DFT results

vdW-DF3-opt2 run on MgCd2O3 (Cmc21), (1 0 0) surface, 15.8 Å film finished: EA = 5.11 eV
r2SCAN meta-GGA run on B20 CoSi, beryllium-for-cobalt substitution, 1 in 16 finished: length of lattice vector a = 4.387 Å, mean distance between the dopant and its 13 nearest neighbours = 2.508 Å, volumetric strain based on volume per atom = 0.284 %
HSE06 hybrid DFT run on Ta2CS2, neutral S vacancy in a sheet, 35-atom cell finished: D(E) averaged from about 0.4 eV below to about 0.4 eV above EF = 0.203 states/eV per atom
MACE-MPA-0 (machine-learned potential) run on MgLaCuP2 (P3m1) finished: Voigt–Reuss–Hill shear modulus = 38.55 GPa, E_VRH = 98.72 GPa, single-crystal elastic constant C11 = 135.4 GPa, single-crystal elastic constant C12 = 44.72 GPa, single-crystal elastic constant C13 = 50.36 GPa, single-crystal elastic constant C33 = 114.2 GPa
r2SCAN meta-GGA run on wurtzite ZnO (P63mc), scandium-for-zinc substitution, 1 in 18 finished: length of lattice vector a = 3.262 Å, cell length c = 5.255 Å, mean distance between the dopant and its 4 nearest neighbours = 2.000 Å, volumetric strain based on volume per atom = 1.883 %
r2SCAN+SOC run on Ti7VC4 (R3m), zirconium-for-titanium substitution (site 2 of 3), 7.14% Zr finished: D(E) averaged from about 0.4 eV below to about 0.4 eV above EF = 0.593 states/eV per atom
PET-OMat-S (machine-learned potential) run on YPtNi (P-62m) finished: V/N = 17.7 A^3/atom
rev-vdW-DF2 run on Zr2Sn2PtS10 (P3m1), neutral sulfur monovacancy (site 7 of 10), 45-atom cell, from the pure elements finished: energy of formation = 1.58 eV
HSE06 hybrid DFT run on PbSbO2I (Cmcm), (1 0 0) surface, 11.5 Å film finished: ionization potential = 6.71 eV
N12 run on LiLa2AuO2Te2 (P-4m2), nitrogen-for-oxygen substitution (site 2 of 2), 1 in 8 finished: calculated widest DOS gap near the Fermi level EF = 1.265 eV, calculated ε(lowest unoccupied) − ε(highest occupied) = 0.000 eV
N12 run on CdSnHg2Se4 (Pmn21), (1 1 0) surface, 11.4 Å film finished: calculated smallest direct gap = 1.163 eV
DFT (PBEsol) run on LaOH (F-43m), nitrogen-for-oxygen substitution, 1 in 8 finished: net spin magnetization integrated over the cell = 1 μB, highest spin moment of any atom = 0.595 μB
vdW-DF3-opt1 run on Ba4PdCuZn2 (P-6m2) finished: D(E) averaged from about 0.2 eV below to about 0.2 eV above EF = 0.832 states/eV per atom
OFR2 run on RhPtGa4 (P4/mmm), lead-for-gallium substitution, 1 in 16 finished: substitution energy = 1.17 eV
HSE06 hybrid DFT run on MgRh2In (Fm-3m), silver-for-magnesium substitution, 25% Ag finished: D(E) averaged from about 0.4 eV below to about 0.4 eV above EF = 0.327 states/eV per atom
HSE06 hybrid DFT run on Hf4CoAg (P4/mmm), (110) surface, 6.7 Å film (remark: doubtful: it includes the strain energy of another functional's geometry) finished: surface formation energy = 2.07 J/m²